First-principles data

VCrPt2 [P4/mmm, #123]
functional: PET-OMat-S (machine-learned potential)
energy of mixing from VPt and CrPt in the P4/mmm structure: -46.95 meV/atom

RuIrCu2Al8 [C222, #21], neutral antisite Cu on the Al sublattice (Cu_Al) (next to 11 Al, 2 Cu and 2 Ru), 36-atom cell, from the pure elements
functional: MACE-MPA-0 (machine-learned potential)
formation energy: 1.04 eV

VWMoMn [F-43m, #216], neutral vacancy on the Mo sublattice (v_Mo), 32-atom cell
functional: r2SCAN+rVV10
remark: doubtful: the moment doesn't fit the electron count, so bands are partly filled on this k-mesh
theoretical gap between filled and empty levels: 0.000 eV

La4BiP2Te [P2/m, #10]
functional: DFT-PBEsol
density of states within about 0.4 eV of the Fermi level: 0.350 states/eV per atom